Simulation summary

[ωB97X-D3(BJ)] VOCl3 + H2O → V(OH)2Cl3 (addition, gas phase): Hirshfeld charge on the V in the first reactant = 0.45 e, H-O distance (reacting bond in the second reactant) = 0.96 Å, H-O Mayer bond order (reacting bond in the second reactant) = 1.00